Relaxed structures from a DFT study of these cases:
- (cyclopentadienyl)tris(dimethylamido)hafnium adsorbed on TiN(111), with a full layer of F in the places of the next N
- the reaction F* + HfCp(NMe2)3 → NMe2* + Hf(C5H5)F(NMe2)2 (HfCp(NMe2)3 = (cyclopentadienyl)tris(dimethylamido)hafnium) on TiN(111), with a full layer of F in the places of the next N

They can include metastable forms and reference structures, such as a clean host or a free molecule. Learned potentials proposed many of the starting structures, and made any amorphous part.

A slab (C11F12H23HfN39O12Ti48), relaxed in r2SCAN+rVV10 with the first 48 atoms held:
146
Lattice="10.3475 0 0 -5.1737 8.9612 0 0 0 32.5" pbc="T T F"
O 1.725 0 6
O 6.898 0 6
O -0.862 1.494 6
O 4.312 1.494 6
O 1.725 2.987 6
O 6.898 2.987 6
O -0.862 4.481 6
O 4.312 4.481 6
O -3.449 5.974 6
O 1.725 5.974 6
O -0.862 7.468 6
O 4.312 7.468 6
Ti 3.449 0 6.95
Ti 8.623 0 6.95
Ti 0.862 1.494 6.95
Ti 6.036 1.494 6.95
Ti -1.725 2.987 6.95
Ti 3.449 2.987 6.95
Ti 0.862 4.481 6.95
Ti 6.036 4.481 6.95
Ti -1.725 5.974 6.95
Ti 3.449 5.974 6.95
Ti -4.312 7.468 6.95
Ti 0.862 7.468 6.95
N 0 0 8.17
N 5.174 0 8.17
N 2.587 1.494 8.17
N 7.761 1.494 8.17
N 0 2.987 8.17
N 5.174 2.987 8.17
N -2.587 4.481 8.17
N 2.587 4.481 8.17
N 0 5.974 8.17
N 5.174 5.974 8.17
N -2.587 7.468 8.17
N 2.587 7.468 8.17
Ti 1.725 0 9.389
Ti 6.898 0 9.389
Ti -0.862 1.494 9.389
Ti 4.312 1.494 9.389
Ti 1.725 2.987 9.389
Ti 6.898 2.987 9.389
Ti -0.862 4.481 9.389
Ti 4.312 4.481 9.389
Ti -3.449 5.974 9.389
Ti 1.725 5.974 9.389
Ti -0.862 7.468 9.389
Ti 4.312 7.468 9.389
N 3.449 -0.001 10.625
N 8.625 -0.001 10.62
N 0.861 1.492 10.618
N 6.034 1.495 10.618
N -1.724 2.987 10.625
N 3.451 2.987 10.62
N 0.861 4.481 10.618
N 6.035 4.479 10.619
N -1.723 5.974 10.62
N 3.45 5.974 10.625
N -4.312 7.468 10.618
N 0.861 7.466 10.619
Ti 0.003 0 11.868
Ti 5.182 0.001 11.869
Ti 2.583 1.499 11.867
Ti 7.756 1.49 11.866
Ti 0.009 2.988 11.87
Ti 5.176 2.988 11.87
Ti -2.591 4.486 11.871
Ti 2.583 4.477 11.87
Ti 0.003 5.975 11.867
Ti 5.182 5.975 11.868
Ti -2.591 7.464 11.872
Ti 2.582 7.473 11.871
N -0.857 1.488 13.084
N 4.315 1.497 13.094
N 1.722 2.986 13.056
N 6.89 2.987 13.084
N -0.858 4.484 13.095
N 4.315 4.475 13.086
N 1.717 5.975 13.084
N 6.898 5.972 13.058
N -0.86 7.462 13.085
N 4.314 7.472 13.096
N -3.455 8.957 13.084
N 1.722 8.96 13.054
Ti 8.588 0.007 14.165
Ti 0.881 1.508 14.161
Ti 6.056 1.468 14.169
Ti 3.416 2.987 14.167
Ti 8.615 2.978 14.163
Ti 0.883 4.461 14.168
Ti 6.048 4.5 14.166
Ti -1.754 5.976 14.172
Ti 3.443 5.966 14.165
Ti -4.293 7.439 14.172
Ti 0.872 7.486 14.164
Ti -1.731 8.956 14.168
F -0.004 0.007 15.376
F 5.167 0.001 15.424
F 2.592 1.489 15.43
F 7.766 1.504 15.446
F -0.002 2.973 15.411
F 5.171 2.986 15.38
F 2.595 4.488 15.444
F 7.764 4.47 15.428
F 0.003 5.984 15.384
F 5.161 5.968 15.424
F -2.577 7.473 15.434
F 2.586 7.463 15.424
H 6.8 2.991 17.42
H -0.186 4.594 17.353
H 4.328 7.782 17.364
H -3.821 8.752 17.447
H 4.509 4.368 17.587
H -1.427 3.454 17.878
C -0.768 4.251 18.218
H -0.153 6.87 18.217
C 6.301 3.282 18.332
C 5.09 4.001 18.42
C 4.488 7.371 18.37
C -3.687 8.325 18.45
H 3.886 6.467 18.461
N 5.887 7.106 18.621
H -2.617 8.143 18.58
N -1.504 5.343 18.819
H -0.044 3.815 18.928
C -0.572 6.417 19.13
H 4.086 8.114 19.079
H 1.189 0.137 19.175
Hf 6.885 5.516 19.44
C 6.751 3.013 19.648
H 0.278 6.041 19.722
H -1.051 7.204 19.716
C 4.789 4.184 19.79
H 7.658 2.49 19.915
H 3.936 4.711 20.191
C 5.813 3.567 20.551
H 5.707 7.78 21.248
N -3.111 6.349 21.272
H 5.873 3.538 21.628
H -1.535 5.016 21.664
C -3.93 7.332 21.945
C -2.155 5.753 22.182
H -3.316 8.139 22.373
H -1.482 6.512 22.608
H 5.845 6.892 22.778
H -2.647 5.247 23.029

A slab (C11F12H23HfN39O12Ti48), relaxed in r2SCAN+rVV10 with the first 48 atoms held:
146
Lattice="10.3475 0 0 -5.1737 8.9612 0 0 0 32.5" pbc="T T F"
O 1.725 0 6
O 6.898 0 6
O -0.862 1.494 6
O 4.312 1.494 6
O 1.725 2.987 6
O 6.898 2.987 6
O -0.862 4.481 6
O 4.312 4.481 6
O -3.449 5.974 6
O 1.725 5.974 6
O -0.862 7.468 6
O 4.312 7.468 6
Ti 3.449 0 6.95
Ti 8.623 0 6.95
Ti 0.862 1.494 6.95
Ti 6.036 1.494 6.95
Ti -1.725 2.987 6.95
Ti 3.449 2.987 6.95
Ti 0.862 4.481 6.95
Ti 6.036 4.481 6.95
Ti -1.725 5.974 6.95
Ti 3.449 5.974 6.95
Ti -4.312 7.468 6.95
Ti 0.862 7.468 6.95
N 0 0 8.17
N 5.174 0 8.17
N 2.587 1.494 8.17
N 7.761 1.494 8.17
N 0 2.987 8.17
N 5.174 2.987 8.17
N -2.587 4.481 8.17
N 2.587 4.481 8.17
N 0 5.974 8.17
N 5.174 5.974 8.17
N -2.587 7.468 8.17
N 2.587 7.468 8.17
Ti 1.725 0 9.389
Ti 6.898 0 9.389
Ti -0.862 1.494 9.389
Ti 4.312 1.494 9.389
Ti 1.725 2.987 9.389
Ti 6.898 2.987 9.389
Ti -0.862 4.481 9.389
Ti 4.312 4.481 9.389
Ti -3.449 5.974 9.389
Ti 1.725 5.974 9.389
Ti -0.862 7.468 9.389
Ti 4.312 7.468 9.389
N 3.45 0 10.619
N 8.622 0 10.622
N 0.862 1.494 10.619
N 6.036 1.492 10.62
N -1.724 2.987 10.619
N 3.449 2.986 10.621
N 0.862 4.48 10.619
N 6.036 4.481 10.62
N -1.725 5.973 10.622
N 3.45 5.974 10.618
N -4.312 7.466 10.62
N 0.862 7.468 10.619
Ti 0.003 0.001 11.868
Ti 5.174 0 11.869
Ti 2.586 1.492 11.871
Ti 7.761 1.498 11.872
Ti 0 2.988 11.868
Ti 5.177 2.988 11.868
Ti 2.587 4.484 11.867
Ti 7.76 4.479 11.868
Ti 0.003 5.975 11.871
Ti 5.174 5.974 11.87
Ti -2.587 7.472 11.868
Ti 2.586 7.466 11.867
N 1.725 -0.001 13.071
N -0.863 1.495 13.083
N 4.311 1.49 13.082
N 1.722 2.985 13.084
N 6.898 2.984 13.07
N -0.862 4.478 13.082
N 4.313 4.482 13.083
N 1.723 5.973 13.069
N 6.896 5.972 13.085
N -0.861 7.467 13.083
N 4.312 7.464 13.081
N 1.721 8.96 13.084
Ti 0.863 1.478 14.164
Ti 6.035 1.5 14.167
Ti 3.451 2.985 14.165
Ti 8.609 2.987 14.165
Ti 0.866 4.488 14.164
Ti 6.041 4.462 14.166
Ti -1.725 5.971 14.166
Ti 3.433 5.971 14.162
Ti -4.308 7.476 14.164
Ti 0.866 7.454 14.168
Ti -1.735 8.955 14.166
Ti 3.449 8.956 14.163
F 10.341 0.002 15.429
F 2.583 1.493 15.41
F 7.762 1.49 15.414
F 0.005 2.991 15.405
F 5.168 2.987 15.426
F -2.585 4.484 15.424
F 2.588 4.482 15.42
F -0.002 5.972 15.425
F 5.167 5.968 15.39
F -2.583 7.467 15.42
F 2.592 7.469 15.426
F 0.004 8.958 15.404
H 5.726 7.451 17.44
H -0.582 2.012 17.462
H 2.592 2.799 17.528
H 3.747 0.7 17.563
H 3.604 8.478 17.655
H -3.447 6.173 17.76
H 5.193 5.923 18.165
C 6.002 6.673 18.155
C 9.373 1.548 18.354
C 8.865 0.234 18.458
C 3.457 0.57 18.616
C 2.304 2.647 18.579
H 1.361 3.168 18.747
H -1.79 8.463 18.823
N 2.197 1.24 18.903
H 4.279 0.982 19.223
H 3.074 3.142 19.191
N -4.1 7.241 19.463
C -1.04 2.144 19.635
C 8.485 0.016 19.805
Hf 0.67 0.247 19.833
H -0.726 3.145 19.892
H -2.709 5.756 20.024
H 2.893 8.064 20.203
C 6.711 6.227 20.385
C 8.758 1.197 20.532
H 5.973 5.418 20.509
H -3.435 6.663 21.364
H 2.985 1.499 21.521
H 8.587 1.35 21.586
N 1.245 0.361 21.781
C 2.384 1.071 22.324
H 4.77 8.18 22.422
C -4.735 8.744 22.834
H 3.027 0.401 22.914
H 2.073 1.889 22.993
H -4.147 8.044 23.448
H 0.032 0.547 23.514

A slab (C11F12H23HfN39O12Ti48), relaxed in r2SCAN+rVV10 with the first 48 atoms held:
146
Lattice="10.3475 0 0 -5.1737 8.9612 0 0 0 32.5" pbc="T T F"
O 1.725 0 6
O 6.898 0 6
O -0.862 1.494 6
O 4.312 1.494 6
O 1.725 2.987 6
O 6.898 2.987 6
O -0.862 4.481 6
O 4.312 4.481 6
O -3.449 5.974 6
O 1.725 5.974 6
O -0.862 7.468 6
O 4.312 7.468 6
Ti 3.449 0 6.95
Ti 8.623 0 6.95
Ti 0.862 1.494 6.95
Ti 6.036 1.494 6.95
Ti -1.725 2.987 6.95
Ti 3.449 2.987 6.95
Ti 0.862 4.481 6.95
Ti 6.036 4.481 6.95
Ti -1.725 5.974 6.95
Ti 3.449 5.974 6.95
Ti -4.312 7.468 6.95
Ti 0.862 7.468 6.95
N 0 0 8.17
N 5.174 0 8.17
N 2.587 1.494 8.17
N 7.761 1.494 8.17
N 0 2.987 8.17
N 5.174 2.987 8.17
N -2.587 4.481 8.17
N 2.587 4.481 8.17
N 0 5.974 8.17
N 5.174 5.974 8.17
N -2.587 7.468 8.17
N 2.587 7.468 8.17
Ti 1.725 0 9.389
Ti 6.898 0 9.389
Ti -0.862 1.494 9.389
Ti 4.312 1.494 9.389
Ti 1.725 2.987 9.389
Ti 6.898 2.987 9.389
Ti -0.862 4.481 9.389
Ti 4.312 4.481 9.389
Ti -3.449 5.974 9.389
Ti 1.725 5.974 9.389
Ti -0.862 7.468 9.389
Ti 4.312 7.468 9.389
N 3.45 0 10.619
N 8.622 -0.001 10.62
N 0.863 1.494 10.619
N 6.036 1.492 10.621
N -1.725 2.987 10.618
N 3.449 2.986 10.621
N 0.862 4.48 10.62
N 6.036 4.48 10.62
N -1.725 5.973 10.621
N 3.449 5.974 10.618
N -4.311 7.467 10.62
N 0.862 7.468 10.621
Ti 0.001 0.002 11.869
Ti 5.172 0.001 11.872
Ti 2.588 1.493 11.868
Ti 7.763 1.496 11.869
Ti -0.001 2.988 11.867
Ti 5.175 2.989 11.868
Ti -2.586 4.479 11.87
Ti 2.589 4.484 11.869
Ti 0 5.976 11.871
Ti 5.172 5.975 11.867
Ti -2.584 7.47 11.869
Ti 2.587 7.467 11.868
N 1.726 0 13.079
N 4.309 1.492 13.083
N 9.484 1.492 13.075
N 1.724 2.987 13.081
N 6.899 2.986 13.079
N -0.864 4.478 13.082
N 4.311 4.482 13.074
N 1.724 5.975 13.079
N 6.899 5.971 13.082
N -0.863 7.468 13.079
N 4.31 7.465 13.08
N 1.723 8.959 13.085
Ti 0.856 1.488 14.161
Ti 6.033 1.496 14.167
Ti 3.452 2.99 14.162
Ti 8.622 2.978 14.165
Ti 0.86 4.483 14.167
Ti 6.029 4.471 14.164
Ti -1.721 5.974 14.168
Ti 3.445 5.968 14.164
Ti -4.31 7.467 14.16
Ti 0.856 7.459 14.169
Ti -1.728 8.953 14.169
Ti 3.451 8.959 14.163
F 0.004 0 15.425
F 5.179 0.002 15.418
F 2.581 1.509 15.405
F 7.764 1.486 15.417
F 0.006 2.983 15.414
F 5.167 2.99 15.427
F 2.589 4.481 15.421
F 7.756 4.481 15.403
F 0.001 5.973 15.427
F 5.177 5.975 15.409
F -2.595 7.458 15.414
F 2.59 7.469 15.413
H 3.417 0.105 17.373
H 7.022 2.858 17.414
H -1.162 3.96 17.439
H 5.065 7.656 17.424
H 4.601 5.036 17.726
H -3.472 8.927 17.781
C -2.467 8.946 18.203
C 4.938 7.14 18.362
C 6.892 3.17 18.461
C -1.353 4.272 18.475
C 4.683 5.761 18.522
H -0.098 7.764 18.532
H -0.82 5.213 18.634
H 5.823 3.246 18.66
N 7.572 4.414 18.735
H 2.799 0.891 18.824
N -2.177 7.75 18.963
H 7.29 2.352 19.082
H -0.897 3.513 19.131
C -0.787 7.797 19.392
Hf -3.365 6.18 19.575
C 4.995 7.729 19.649
C 4.587 5.492 19.907
H -0.573 8.729 19.938
H 5.187 8.771 19.862
H -0.547 6.964 20.055
H 4.415 4.525 20.359
C 4.775 6.71 20.605
H 8.092 3.815 21.346
N -2.56 5.883 21.426
H 4.766 6.834 21.678
H -2.748 7.931 21.863
C -2.212 4.634 22.064
C -2.494 6.989 22.359
H -1.194 4.67 22.483
H -1.482 7.101 22.776
H 7.458 4.393 22.898
H -3.182 6.857 23.209

A slab (C11F12H23HfN39O12Ti48), relaxed in r2SCAN+rVV10 with the first 48 atoms held:
146
Lattice="10.3475 0 0 -5.1737 8.9612 0 0 0 32.5" pbc="T T F"
O 1.725 0 6
O 6.898 0 6
O -0.862 1.494 6
O 4.312 1.494 6
O 1.725 2.987 6
O 6.898 2.987 6
O -0.862 4.481 6
O 4.312 4.481 6
O -3.449 5.974 6
O 1.725 5.974 6
O -0.862 7.468 6
O 4.312 7.468 6
Ti 3.449 0 6.95
Ti 8.623 0 6.95
Ti 0.862 1.494 6.95
Ti 6.036 1.494 6.95
Ti -1.725 2.987 6.95
Ti 3.449 2.987 6.95
Ti 0.862 4.481 6.95
Ti 6.036 4.481 6.95
Ti -1.725 5.974 6.95
Ti 3.449 5.974 6.95
Ti -4.312 7.468 6.95
Ti 0.862 7.468 6.95
N 0 0 8.17
N 5.174 0 8.17
N 2.587 1.494 8.17
N 7.761 1.494 8.17
N 0 2.987 8.17
N 5.174 2.987 8.17
N -2.587 4.481 8.17
N 2.587 4.481 8.17
N 0 5.974 8.17
N 5.174 5.974 8.17
N -2.587 7.468 8.17
N 2.587 7.468 8.17
Ti 1.725 0 9.389
Ti 6.898 0 9.389
Ti -0.862 1.494 9.389
Ti 4.312 1.494 9.389
Ti 1.725 2.987 9.389
Ti 6.898 2.987 9.389
Ti -0.862 4.481 9.389
Ti 4.312 4.481 9.389
Ti -3.449 5.974 9.389
Ti 1.725 5.974 9.389
Ti -0.862 7.468 9.389
Ti 4.312 7.468 9.389
N 8.622 0 10.622
N 0.862 1.495 10.62
N 6.035 1.493 10.619
N -1.723 2.987 10.618
N 3.449 2.987 10.622
N 0.862 4.479 10.619
N 6.035 4.481 10.621
N -1.725 5.974 10.622
N 3.449 5.974 10.619
N 0.862 7.468 10.621
N 6.036 7.466 10.619
N -1.724 8.96 10.619
Ti 0.003 0 11.865
Ti 5.173 0.001 11.867
Ti 2.589 1.491 11.866
Ti 7.76 1.499 11.865
Ti -0.001 2.989 11.875
Ti 5.177 2.987 11.874
Ti -2.586 4.478 11.865
Ti 2.586 4.485 11.867
Ti 0.004 5.974 11.866
Ti 5.173 5.975 11.867
Ti -2.588 7.472 11.873
Ti 2.587 7.465 11.875
N -0.862 1.498 13.084
N 4.312 1.491 13.078
N 1.72 2.988 13.089
N 6.897 2.985 13.068
N -0.86 4.476 13.078
N 4.312 4.48 13.084
N 1.727 5.974 13.069
N 6.896 5.975 13.088
N -0.864 7.469 13.086
N 4.31 7.463 13.078
N -3.449 8.956 13.065
N 1.722 8.96 13.089
Ti 3.435 0.008 14.16
Ti 0.871 1.469 14.164
Ti 6.036 1.502 14.165
Ti 3.447 2.978 14.167
Ti 8.603 2.991 14.165
Ti 0.863 4.5 14.171
Ti 6.043 4.467 14.165
Ti -1.718 5.96 14.164
Ti 3.439 5.968 14.165
Ti 0.862 7.448 14.169
Ti 6.026 7.48 14.166
Ti 3.458 8.959 14.163
F 5.168 0.001 15.406
F 10.343 0.004 15.435
F 2.59 1.493 15.431
F 7.76 1.494 15.416
F 0.004 2.985 15.377
F 5.171 2.988 15.427
F -2.589 4.486 15.434
F 2.592 4.477 15.421
F -0.012 5.983 15.431
F 5.178 5.972 15.408
F -2.587 7.464 15.404
F 2.594 7.463 15.404
H 2.424 8.748 17.403
H -1.023 2.541 17.473
H 1.318 2.756 17.461
H -1.259 8.228 17.492
H -2.544 5.877 17.553
H 3.575 6.621 17.724
H 5.975 0.022 18.057
H -2.051 3.707 18.315
C 1.784 8.568 18.277
C -1.109 3.163 18.375
C 1.255 3.3 18.413
C -2.187 6.428 18.41
C -1.509 7.665 18.378
H 2.131 3.949 18.471
N 0.019 4.061 18.512
N 1.714 7.158 18.603
C 3.068 6.633 18.701
H 7.397 0.187 19.105
H 3.077 5.619 19.104
H -1.175 2.463 19.225
H 1.34 2.554 19.22
Hf 0.167 5.969 19.277
H 3.683 7.249 19.375
C -1.194 8.028 19.712
C -2.291 6.021 19.763
H -0.661 8.914 20.021
H -2.744 5.109 20.122
C -1.683 7.014 20.568
N 1.014 5.444 21.063
H 0.133 3.543 21.169
H 1.977 7.289 21.339
H -1.594 6.992 21.644
C 0.639 4.266 21.813
C 1.693 6.402 21.91
H 1.52 3.772 22.249
H 2.608 5.972 22.344
H -0.038 4.505 22.65
H 1.063 6.73 22.754

A slab (C11F12H23HfN39O12Ti48), relaxed in r2SCAN+rVV10 with the first 48 atoms held:
146
Lattice="10.3475 0 0 -5.1737 8.9612 0 0 0 32.5" pbc="T T F"
O 1.725 0 6
O 6.898 0 6
O -0.862 1.494 6
O 4.312 1.494 6
O 1.725 2.987 6
O 6.898 2.987 6
O -0.862 4.481 6
O 4.312 4.481 6
O -3.449 5.974 6
O 1.725 5.974 6
O -0.862 7.468 6
O 4.312 7.468 6
Ti 3.449 0 6.95
Ti 8.623 0 6.95
Ti 0.862 1.494 6.95
Ti 6.036 1.494 6.95
Ti -1.725 2.987 6.95
Ti 3.449 2.987 6.95
Ti 0.862 4.481 6.95
Ti 6.036 4.481 6.95
Ti -1.725 5.974 6.95
Ti 3.449 5.974 6.95
Ti -4.312 7.468 6.95
Ti 0.862 7.468 6.95
N 0 0 8.17
N 5.174 0 8.17
N 2.587 1.494 8.17
N 7.761 1.494 8.17
N 0 2.987 8.17
N 5.174 2.987 8.17
N -2.587 4.481 8.17
N 2.587 4.481 8.17
N 0 5.974 8.17
N 5.174 5.974 8.17
N -2.587 7.468 8.17
N 2.587 7.468 8.17
Ti 1.725 0 9.389
Ti 6.898 0 9.389
Ti -0.862 1.494 9.389
Ti 4.312 1.494 9.389
Ti 1.725 2.987 9.389
Ti 6.898 2.987 9.389
Ti -0.862 4.481 9.389
Ti 4.312 4.481 9.389
Ti -3.449 5.974 9.389
Ti 1.725 5.974 9.389
Ti -0.862 7.468 9.389
Ti 4.312 7.468 9.389
N 3.45 0 10.621
N 8.623 0 10.621
N 0.862 1.493 10.619
N 6.036 1.493 10.62
N -1.725 2.986 10.622
N 3.449 2.987 10.62
N 0.862 4.481 10.619
N 6.036 4.48 10.619
N -1.724 5.973 10.62
N 3.45 5.974 10.621
N 0.861 7.467 10.619
N 6.035 7.468 10.619
Ti 0.002 0.001 11.871
Ti 5.178 0.001 11.87
Ti 2.585 1.496 11.87
Ti 7.76 1.493 11.872
Ti 0.004 2.988 11.866
Ti 5.176 2.988 11.865
Ti -2.589 4.483 11.87
Ti 2.586 4.481 11.87
Ti 0.002 5.975 11.87
Ti 5.177 5.974 11.87
Ti -2.589 7.467 11.865
Ti 2.585 7.47 11.868
N 1.722 0 13.078
N -0.862 1.491 13.085
N 4.313 1.491 13.084
N 1.724 2.986 13.072
N 6.896 2.985 13.078
N -0.861 4.48 13.085
N 4.313 4.482 13.082
N 1.721 5.973 13.079
N 6.895 5.972 13.072
N -0.86 7.465 13.082
N 4.313 7.468 13.085
N 1.722 8.96 13.074
Ti 0.866 1.497 14.164
Ti 6.042 1.487 14.167
Ti 3.442 2.985 14.158
Ti 8.617 2.983 14.168
Ti 0.869 4.47 14.165
Ti 6.041 4.478 14.164
Ti -1.74 5.974 14.162
Ti 3.44 5.975 14.166
Ti -4.302 7.461 14.166
Ti 0.87 7.469 14.167
Ti -1.732 8.952 14.166
Ti 3.434 8.956 14.169
F 5.171 0 15.418
F 2.597 1.502 15.416
F 7.761 1.495 15.426
F 0.001 2.99 15.419
F 5.169 2.988 15.41
F -2.585 4.483 15.422
F 2.6 4.473 15.42
F -0.014 5.974 15.4
F 5.172 5.974 15.411
F -2.585 7.463 15.433
F 2.586 7.468 15.427
F 5.174 8.957 15.395
H 1.658 0.423 17.371
H 1.303 5.893 17.388
H -0.561 1.282 17.464
H 4.611 4.51 17.484
H 6.822 6.016 17.588
H 2.485 4.783 18.087
C 1.805 5.6 18.32
H 1.126 8.206 18.254
C 1.535 0.03 18.39
C 5.122 4.821 18.382
C 6.292 5.609 18.436
C 9.665 0.861 18.472
H -2.982 8.129 18.499
H 8.606 0.623 18.597
N 5.331 8.652 18.663
N 2.493 6.72 18.924
H 1.02 5.208 18.988
H 1.897 0.816 19.073
H -0.434 1.661 19.188
C 1.526 7.776 19.187
Hf 4.445 7.011 19.513
C 4.732 4.521 19.711
C 6.625 5.803 19.798
H 0.668 7.386 19.756
H 1.967 8.581 19.777
H 3.866 3.946 20.004
H -2.888 6.376 20.175
C 5.663 5.125 20.587
H 0.354 0.378 21.29
N 4.074 7.832 21.347
H 5.639 5.089 21.666
H 2.56 6.438 21.767
C 4.851 8.862 22.001
C 3.156 7.203 22.273
H 9.375 0.679 22.43
H 2.458 7.936 22.705
H 5.456 8.46 22.83
H 3.679 6.722 23.116

A slab (C11F12H23HfN39O12Ti48), relaxed in r2SCAN+rVV10 with the first 48 atoms held:
146
Lattice="10.3475 0 0 -5.1737 8.9612 0 0 0 32.5" pbc="T T F"
O 1.725 0 6
O 6.898 0 6
O -0.862 1.494 6
O 4.312 1.494 6
O 1.725 2.987 6
O 6.898 2.987 6
O -0.862 4.481 6
O 4.312 4.481 6
O -3.449 5.974 6
O 1.725 5.974 6
O -0.862 7.468 6
O 4.312 7.468 6
Ti 3.449 0 6.95
Ti 8.623 0 6.95
Ti 0.862 1.494 6.95
Ti 6.036 1.494 6.95
Ti -1.725 2.987 6.95
Ti 3.449 2.987 6.95
Ti 0.862 4.481 6.95
Ti 6.036 4.481 6.95
Ti -1.725 5.974 6.95
Ti 3.449 5.974 6.95
Ti -4.312 7.468 6.95
Ti 0.862 7.468 6.95
N 0 0 8.17
N 5.174 0 8.17
N 2.587 1.494 8.17
N 7.761 1.494 8.17
N 0 2.987 8.17
N 5.174 2.987 8.17
N -2.587 4.481 8.17
N 2.587 4.481 8.17
N 0 5.974 8.17
N 5.174 5.974 8.17
N -2.587 7.468 8.17
N 2.587 7.468 8.17
Ti 1.725 0 9.389
Ti 6.898 0 9.389
Ti -0.862 1.494 9.389
Ti 4.312 1.494 9.389
Ti 1.725 2.987 9.389
Ti 6.898 2.987 9.389
Ti -0.862 4.481 9.389
Ti 4.312 4.481 9.389
Ti -3.449 5.974 9.389
Ti 1.725 5.974 9.389
Ti -0.862 7.468 9.389
Ti 4.312 7.468 9.389
N 3.45 -0.001 10.619
N 8.622 0.001 10.621
N 0.862 1.493 10.621
N 6.037 1.493 10.62
N -1.725 2.986 10.62
N 3.449 2.987 10.62
N 0.862 4.48 10.619
N 6.036 4.481 10.621
N -1.725 5.974 10.62
N 3.449 5.973 10.62
N -4.312 7.467 10.619
N 0.862 7.468 10.621
Ti 5.174 0.003 11.868
Ti 2.589 1.494 11.868
Ti 7.76 1.496 11.87
Ti 0 2.991 11.87
Ti 5.175 2.985 11.869
Ti -2.584 4.48 11.869
Ti 2.586 4.483 11.869
Ti 0.001 5.972 11.869
Ti 5.173 5.978 11.868
Ti -2.588 7.47 11.867
Ti 2.59 7.468 11.87
Ti -5.173 8.959 11.87
N 6.898 0.002 13.088
N 4.313 1.491 13.074
N 9.482 1.494 13.086
N 1.723 2.987 13.085
N 6.898 2.985 13.075
N -0.862 4.478 13.076
N 4.308 4.482 13.083
N -3.45 5.977 13.085
N 1.726 5.97 13.075
N -0.863 7.467 13.082
N 4.311 7.466 13.075
N -3.45 8.957 13.074
Ti 3.443 0.004 14.159
Ti 0.864 1.481 14.165
Ti 6.029 1.498 14.167
Ti 3.452 2.977 14.163
Ti 8.615 2.993 14.166
Ti 0.856 4.485 14.165
Ti 6.037 4.472 14.162
Ti -1.72 5.963 14.165
Ti 3.444 5.981 14.167
Ti 0.865 7.455 14.167
Ti 6.026 7.472 14.166
Ti 3.453 8.948 14.17
F 0.002 0.003 15.428
F 2.589 1.496 15.429
F 7.766 1.493 15.412
F 0.004 2.981 15.409
F 5.168 2.999 15.422
F 2.595 4.478 15.408
F 7.749 4.49 15.423
F -0.004 5.977 15.416
F 5.177 5.973 15.417
F -2.586 7.467 15.406
F 2.585 7.468 15.429
F -0.008 8.95 15.398
H 6.055 1.42 17.347
H 2.475 0.17 17.449
H 1.012 4.734 17.418
H -1.198 3.937 17.503
H -3.4 6.56 17.709
H 4.365 1.36 17.863
H 2.457 8.706 18.098
C 5.393 1.236 18.203
C 0.896 5.221 18.395
H 1.535 6.108 18.392
C -2.828 8.602 18.38
C -1.323 4.389 18.497
C -3.207 7.249 18.518
H -2.379 4.627 18.628
N -0.493 5.563 18.652
N 0.449 8.885 18.771
H 5.609 2.032 18.935
C 1.874 8.733 19.032
H -1.06 3.61 19.231
H 1.291 4.523 19.152
Hf -0.832 7.418 19.45
H 7.432 0.616 19.627
H 2.081 7.821 19.595
C 2.528 0.18 19.678
H 2.834 1.19 19.908
C -3.254 6.947 19.9
H 6.854 5.987 20.336
C -2.912 8.119 20.618
H -0.094 4.993 21.275
N 0.057 7.083 21.261
H 5.504 0.175 21.61
H -2.851 8.21 21.692
C 0.139 5.816 21.953
C 0.382 8.183 22.144
H 1.148 5.649 22.36
H 1.401 8.084 22.548
H -0.56 5.764 22.804
H -0.302 8.241 23.006
